crystal	space group	system	functional	result	measured
orthorhombic osmium diboride	Pmmn, No. 59	ε_biax = +2.4% in the (010) plane	MACE-MPA-0 (machine-learned potential)	energy relative to the unstrained structure 17.47 meV atom⁻¹; avg. in-plane stress (+ = tension) 12.41 GPa	-
sphalerite (zinc monosulfide)	-	P = 6 GPa	DFT-PBEsol	K0 106 GPa	ZnS (cubic, F-43m) at ambient pressure: bulk modulus 78 GPa (polycrystal, 293 K, isotropic average from single-crystal data)